compound  symmetry  system  method  remark  result
Ag2GeTeS2  Imm2  interstitial H  HSE06 hybrid DFT  further charges may be stable  transition level (1+/1-) above Ev 0.88 eV; transition level (1+/1-) below Ec 0.10 eV
La2CoIr  Amm2  -  r2SCAN meta-GGA  -  absolute value of the nuclear quadrupole coupling constant of iridium 402 MHz; frequency of the uppermost Ir NQR line 226 MHz
Al2Sn(BO3)2F2  I41/amd  O on F's site, in the growth that favours it most  r²SCAN with HSE06 band edges  -  ΔEf(q = +1) with the Fermi energy at the VBM 2.77 eV; ΔEf(q = 0) with the Fermi energy at the VBM 2.82 eV; ΔEf(q = -1) with the Fermi energy at the VBM 4.33 eV
α-Zn2V2O7  -  Mo_V center, growth conditions giving the lowest defect formation energy  r²SCAN with HSE06 band edges  further charges may be stable  ΔEf(q = +1) with the Fermi energy at the VBM -2.45 eV; ΔEf(q = 0) with the Fermi energy at the VBM 0.71 eV
MnCrAsO6  P4_2nm  -  r²SCAN+SOC  -  orbital magnetic moment of manganese with spins along c -0.013 μB; Mn orbital moment for magnetization along the a axis -0.014 μB
Cu2CdSiSeS3  Cm  -  r2SCAN meta-GGA  -  square root of the a-axis mean-square displacement of Si at 298 K 0.085 Å; rms vibrational amplitude of Si in the b direction at 298 K 0.086 Å; rms displacement of Si along c at 298 K 0.085 Å; square root of the a-axis mean-square displacement of Se at 298 K 0.093 Å; rms vibrational amplitude of Se in the b direction at 298 K 0.101 Å; rms displacement of Se along c at 298 K 0.105 Å
Ca2AuGe  P4/mmm  -  r2SCAN meta-GGA  -  principal EFG component Vzz at the Au site -4.23 ×10²¹ V/m²; EFG asymmetry (Au) 0.00
Co3Sn4  R-3m  -  r²SCAN+SOC  -  anisotropy constant K -1.64 MJ/m³; MAE -0.44 meV per magnetic atom
Co4NiIn5  P4/mmm  -  r²SCAN+SOC  -  anisotropy constant K 0.19 MJ/m³; MAE 0.044 meV per magnetic atom
CaIr2In3  Cmcm  -  r2SCAN meta-GGA  -  absolute value of the nuclear quadrupole coupling constant of iridium 364 MHz; frequency of the uppermost Ir NQR line 183 MHz
WO2Cl2  Pmc2_1  Nb_W center, equilibrated with the crystal's decomposition phases  r²SCAN+rVV10 with HSE06 band edges  -  formation energy ΔEf with the Fermi level at the center of the bandgap 1.74 eV
Er7IrI12  R-3  -  r²SCAN+rVV10  -  principal EFG component Vzz at the Ir site -5.02 ×10²¹ V/m²; EFG asymmetry (Ir) 0.00; absolute value of the nuclear quadrupole coupling constant of iridium 99.0 MHz; frequency of the uppermost Ir NQR line 49.5 MHz